{"compound": "MgZnTiSnO6", "space_group": "R3", "method": "r2SCAN+D3(BJ)", "volume [Å³ per atom]": 10.7}
{"compound": "BaNi3Zn2", "space_group": "P6/mmm", "method": "AM05", "volume [Å³ per atom]": 15.6}
{"compound": "α-GeTe", "space_group": "R3m", "system": "at 1 GPa", "method": "r2SCAN meta-GGA", "change in volume [%]": -3.078}
{"compound": "CaSWO6", "space_group": "P3", "method": "DFT (PBEsol)", "energy of formation [eV per atom]": -2.10}